{"formula": "a bilayer of α-In2Se3 (fourfold side down) in AbBcA CaAbC stacking", "case": "sites lettered from the bottom, anions in capitals", "xc": "optB86b-vdW", "remark": "not checked against measurements; rough, as the gap is nearly or fully closed; a layer's own planes slip at some shifts, so it may keep its form only by symmetry; a negative gap means that bands overlap", "computed band gap E_g [eV]": -0.02}
{"formula": "Al/Nb co-substituted Sr₄Ti₃O₁₀ (Ruddlesden-Popper phase, 1 Al and 1 Nb replacing Ti in 2 f.u.)", "case": "lowest arrangement found, stress-free, space group Cmmm", "xc": "HSE06 on r2SCAN+rVV10 geometries", "remark": "not checked against measurements", "computed band gap E_g [eV]": 3.44}
{"formula": "polar orthorhombic (Pca21) Hf0.5Zr0.5O2 with Er on 6.25% of the cation sites and compensating vacancies on 1.56% of the O sites", "case": "(001) film at -2% biaxial strain, one quasi-random Hf15Zr15Er2O63 cell", "xc": "HSE06 on r2SCAN+rVV10 geometries", "remark": "not checked against measurements; 4f levels left out", "computed band gap E_g (counting any defect levels) [eV]": 4.90}
{"formula": "polar orthorhombic (Pca21) HfO2 with La on 3.12% of the cation sites and F on 1.56% of the anion sites", "case": "stress-free, one quasi-random Hf31LaO63F cell", "xc": "hybrid DFT (HSE06)", "remark": "not checked against measurements", "computed band gap E_g (counting any defect levels) [eV]": 6.03}
{"formula": "P21/c monoclinic phase of Hf₀.₅Zr₀.₅O₂ with Y dopants at 6.25% of cation sites and charge-neutralizing O vacancies at 1.56% of sites", "case": "coherent with the (111) plane of the polar phase at +3% biaxial strain, in its own most stable orientation, one SQS supercell (Hf₁₅Zr₁₅Y₂O₆₃)", "xc": "HSE06 on r2SCAN+rVV10 geometries", "remark": "not checked against measurements", "computed band gap E_g (counting any defect levels) [eV]": 5.34}
{"formula": "12.5 cat% La-doped t-ZrO₂ (P42/nmc) with charge-compensating vacancies on 3.12% of the oxygen sites and dopants filling, one after another, neighboring cation layers normal to the polar-phase b axis", "case": "Zr₂₈La₄O₆₂ cell at its equilibrium lattice parameters", "xc": "hybrid DFT (HSE06)", "remark": "not checked against measurements; the tetragonal cell is distorted, and is tetragonal only on average", "computed band gap E_g (counting any defect levels) [eV]": 5.39}
{"formula": "polar orthorhombic Hf₀.₅Zr₀.₅O₂ (space group 29) with cation-site Sm at 12.5% and compensating O vacancies on 3.12% of the O sublattice", "case": "fully relaxed, single Hf₁₄Zr₁₄Sm₄O₆₂ SQS", "xc": "hybrid DFT (HSE06)", "remark": "not checked against measurements; the polar phase is strongly distorted; 4f levels left out", "computed band gap E_g (counting any defect levels) [eV]": 5.40}
{"formula": "8-formula-unit SrTiO₃ perovskite supercell with 7 Zr substituted for Ti", "case": "one SQS supercell relaxed to zero stress, P1̄ symmetry", "xc": "DD-PBE0 on r2SCAN+rVV10 geometries", "remark": "not checked against measurements", "computed band gap E_g [eV]": 4.98}
{"formula": "polar orthorhombic (Pca21) HfO₂ with Sc on 12.5% of the cation sites and F on 6.25% of the anion sites", "case": "fully relaxed, single Hf₂₈Sc₄O₆₀F₄ SQS", "xc": "DFT (PBEsol)", "remark": "not checked against measurements", "computed band gap E_g (counting any defect levels) [eV]": 4.32}
{"formula": "CuBr2", "sg": "C2/m", "xc": "RPBE//rev-vdW-DF2", "remark": "has imaginary modes; open d shells are described poorly without a U; on a k-mesh that can miss the band edges", "computed band gap E_g [eV]": 0.00}
{"formula": "polar orthorhombic (Pca21) HfO₂ with Al on 3.12% of the cation sites and F on 1.56% of the anion sites", "case": "unstressed, a single quasi-random Hf₃₁AlO₆₃F supercell, uniform P reversal in which polar and spacer layers trade places", "xc": "HSE06 on r2SCAN+rVV10 geometries", "computed band gap E_g (at the transition state) [eV]": 6.73}
{"formula": "germanium-doped wurtzite GaN (12.5% of the cation sites) with 4.17% compensating cation vacancies", "case": "stress-free, single Ga₄₀Ge₆N₄₈ special quasirandom structure, collective polarization reversal through the hexagonal-BN-like intermediate", "xc": "HSE06 on r2SCAN+rVV10 geometries", "computed band gap E_g (at the transition state) [eV]": 2.51}
{"formula": "polar orthorhombic ZrO₂ (space group 29) with cation-site Mg at 3.12% and compensating O vacancies on 1.56% of the O sublattice", "case": "zero stress, single Zr₃₁MgO₆₃ SQS, homogeneous polarization switching via the tetragonal phase", "xc": "HSE06 on r2SCAN+rVV10 geometries", "computed band gap E_g (at the transition state) [eV]": 5.44}
{"formula": "Sn-alloyed polar Pca2₁ Hf₀.₅Zr₀.₅O₂ with Sn on 6.25% of cation sites", "case": "(001) film, biaxial strain ε = 0%, one quasi-random cation arrangement in a Hf₁₅Zr₁₅Sn₂O₆₄ cell", "xc": "DFT (PBEsol)", "remark": "not checked against measurements", "computed band gap E_g (counting any defect levels) [eV]": 3.64}
{"formula": "polar orthorhombic (Pca21) HfO2 with Nb on 3.12% of the cation sites and N on 1.56% of the anion sites", "case": "stress-free, one quasi-random Hf31NbO63N cell, uniform polarization reversal with oxygen crossing the cation planes, through Pbcm", "xc": "HSE06 on r2SCAN+rVV10 geometries", "computed band gap E_g (at the transition state) [eV]": 4.78}
{"formula": "La-doped tetragonal (P42/nmc) HfO₂ with La on 12.5% of cation sites and compensating vacancies on 3.12% of O sites", "case": "fully relaxed, single Hf₂₈La₄O₆₂ SQS", "xc": "HSE06 on r2SCAN+rVV10 geometries", "remark": "not checked against measurements; the tetragonal cell is distorted, and is tetragonal only on average; nearer to cubic than to tetragonal", "computed band gap E_g (counting any defect levels) [eV]": 5.59}
{"formula": "rutile-structured TiO₂ with Ti-site co-substitution of 1 Al and 1 P per 8-f.u. supercell", "case": "most stable arrangement identified, P1 cell fully relaxed at 0 GPa", "xc": "DFT (LDA)", "remark": "not checked against measurements", "computed band gap E_g [eV]": 2.31}
{"formula": "Hf₀.₅Zr₀.₅O₂ (polar orthorhombic, Pca2_1) with Sc on 6.25% of cation sites and O-site vacancies of which 1.56% of O sites are compensating and 1.56% uncompensated", "case": "zero external stress, single Hf₁₅Zr₁₅Sc₂O₆₂ SQS cell, concerted ferroelectric switching by O migration across the cation layers via Pbcm", "xc": "HSE06 on r2SCAN+rVV10 geometries", "computed band gap E_g (at the transition state) [eV]": 1.79}
{"formula": "orthorhombic Pca2_1 ZrO₂ doped with Sn on 6.25% of the cation sites, with uncompensated vacancies on 1.56% of the O sites", "case": "fully relaxed, single Zr₃₀Sn₂O₆₃ SQS", "xc": "hybrid DFT (HSE06)", "remark": "not checked against measurements", "computed band gap E_g (counting any defect levels) [eV]": 3.47}
{"formula": "zb-AlN:Zn,Ti with Zn on 12.5% and Ti on 12.5% of cation sites", "case": "fully relaxed, single Al₃₆Zn₆Ti₆N₄₈ SQS", "xc": "HSE06 on r2SCAN+rVV10 geometries", "remark": "this method missed its lab check", "computed band gap E_g (counting any defect levels) [eV]": 2.82}
{"formula": "defective WZ Al₀.₈₃Sc₀.₁₇N ([V_cation] = 2.08% of cation sites, [V_N] = 2.08% of N sites, mutually compensating)", "case": "fully relaxed, single Al₃₉Sc₈N₄₇ SQS", "xc": "DFT (PBEsol)", "remark": "the same calculation in HSE06 missed its lab check", "computed band gap E_g (counting any defect levels) [eV]": 1.08}
{"formula": "polar orthorhombic (Pca21) HfO2 with Si on 6.25% of the cation sites", "case": "(001) film at +1% biaxial strain, one quasi-random Hf30Si2O64 cell, uniform polarization reversal through the tetragonal structure", "xc": "HSE06 on r2SCAN+rVV10 geometries", "remark": "the polar phase is strongly distorted; the tetragonal structure is distorted", "computed band gap E_g (at the transition state) [eV]": 6.11}
{"formula": "wurtzite Al₀.₇₅Sc₀.₂₅N carrying Be on the cation sublattice at 4.17% site occupancy and O on the anion sublattice at 4.17% site occupancy", "case": "stress-free, single Al₃₄Sc₁₂Be₂N₄₆O₂ special quasirandom structure, collective polarization reversal through the hexagonal-BN-like intermediate", "xc": "HSE06 on r2SCAN+rVV10 geometries", "computed band gap E_g (at the transition state) [eV]": 3.14}
{"formula": "polar orthorhombic ZrO₂ (space group 29) with cation-site Mg at 3.12% and compensating O vacancies on 1.56% of the O sublattice", "case": "(001) film with ε_xx = ε_yy = 0% in the film plane, one Zr₃₁MgO₆₃ SQS supercell, all polar units switched together via the tetragonal phase", "xc": "HSE06 on r2SCAN+rVV10 geometries", "computed band gap E_g (at the transition state) [eV]": 5.49}
{"formula": "ZnO (wurtzite), Cd content 33.3% of cation sites", "case": "stress-free, single Zn₃₂Cd₁₆O₄₈ special quasirandom structure, lowest-barrier path found without constraints for polarization reversal in 48 formula units", "xc": "HSE06 on r2SCAN+rVV10 geometries", "computed band gap E_g (at the transition state) [eV]": 1.89}
{"formula": "12.5 cat% Si-doped t-ZrO₂ (P42/nmc) with dopants filling, one after another, neighboring cation layers normal to the polar-phase a axis", "case": "Zr₂₈Si₄O₆₄ cell at its equilibrium lattice parameters", "xc": "HSE06 on r2SCAN+rVV10 geometries", "remark": "not checked against measurements; the tetragonal cell is distorted, and is tetragonal only on average", "computed band gap E_g (counting any defect levels) [eV]": 5.53}
{"formula": "GaN (wurtzite), Y content 8.33% of cation sites", "case": "(0001) thin film, in-plane biaxial strain -1%, one Ga₄₄Y₄N₄₈ quasirandom supercell, homogeneous ferroelectric switching along the path through the planar h-BN-like configuration", "xc": "HSE06 on r2SCAN+rVV10 geometries", "computed band gap E_g (at the transition state) [eV]": 3.18}
{"formula": "polar orthorhombic (Pca21) ZrO2 with Ce on 9.38% of the cation sites", "case": "stress-free, one quasi-random Zr29Ce3O64 cell, uniform polarization reversal through the tetragonal structure", "xc": "HSE06 on r2SCAN+rVV10 geometries", "computed band gap E_g (at the transition state) [eV]": 4.02}
{"formula": "rutile phase of TiO₂", "case": "(101) epi layer, imposed strain = 50% of the fully clamped value on IrO₂, sp. gr. P21/c", "xc": "HSE06 on r2SCAN+rVV10 geometries", "remark": "not checked against measurements", "computed band gap E_g [eV]": 3.43}
{"formula": "monoclinic (P21/c) HfO2 with Sc on 6.25% of the cation sites and compensating vacancies on 1.56% of the O sites", "case": "clamped to the polar phase's (001) plane at 0% biaxial strain, in its own lowest orientation, one quasi-random Hf30Sc2O63 cell", "xc": "DFT (LDA)", "remark": "not checked against measurements", "computed band gap E_g (counting any defect levels) [eV]": 3.63}
{"formula": "B3-type Ga₀.₇₅Sc₀.₂₅N with Al at 8.33% cation-site occupancy", "case": "fully relaxed, single Ga₃₂Sc₁₂Al₄N₄₈ SQS", "xc": "HSE06 on r2SCAN+rVV10 geometries", "remark": "this method missed its lab check", "computed band gap E_g (counting any defect levels) [eV]": 3.76}
{"formula": "parallel bilayer of GaSe-type AlS on H-MoTe2 in AbA BccB stacking", "case": "stacking written from the bottom layer up, anion sites capitalized, lattice mismatch fully accommodated by strain", "xc": "HSE06 on r2SCAN+rVV10 geometries", "remark": "not checked against measurements", "computed band gap E_g [eV]": 1.20}